Computed values

compound; space group; case; functional; activation energy of beryllium self-diffusion with 2% vacancies on the beryllium sublattice from molecular dynamics with a universal machine-learning interatomic potential [eV]
Be2Ta6Sc2C9; #166; element: Be, temperature: 1600, vacancies: 2; PET-MAD, by classical dynamics; 0.63